Q: What does r2SCAN give for CsCl-type cobalt monosilicide?
A: The electronic DOS in a window of about ±0.4 eV centered on the Fermi energy is 0.311 states/eV per atom, the spin polarization near the Fermi level is -37.95 % and the maximum site-projected spin moment is 0.967 Bohr magnetons.

Q: What does r2SCAN give for a Hf substitutional on Zr (HfZr) in hexagonal zirconium selenide ZrSe (space group P6_3/mmc, No. 194) (1 in 18)?
A: The electronic DOS in a window of about ±0.4 eV centered on the Fermi energy is 0.379 states/eV per atom.

Q: What does PBEsol give for rock-salt indium monotelluride?
A: The electronic DOS in a window of about ±0.4 eV centered on the Fermi energy is 0.425 states/eV per atom.

Q: What does r2SCAN give for monoclinic Ge2CSi5 (space group Pm, No. 6)?
A: The electronic DOS in a window of about ±0.4 eV centered on the Fermi energy is 0.109 states/eV per atom.

Q: What does WC give for orthorhombic rhenium cobalt phosphide ReCoP (space group Pnma, No. 62)?
A: The electronic DOS in a window of about ±0.4 eV centered on the Fermi energy is 0.815 states/eV per atom.

Q: What does PBEsol give for a neutral Au vacancy (VAu) in fluorite-type AuIn2 (24-atom cell)?
A: The electronic DOS in a window of about ±0.4 eV centered on the Fermi energy is 0.349 states/eV per atom.

Q: What does PBEsol give for CaGe2 (space group P63mc)?
A: The electronic DOS in a window of about ±0.4 eV centered on the Fermi energy is 0.124 states/eV per atom.

Q: What does rev-vdW-DF2 give for a N substitutional on S (NS) in trigonal ZrPtSSe3 (space group P3m1, No. 156) (1 in 4)?
A: The electronic DOS in a window of about ±0.4 eV centered on the Fermi energy is 0.235 states/eV per atom.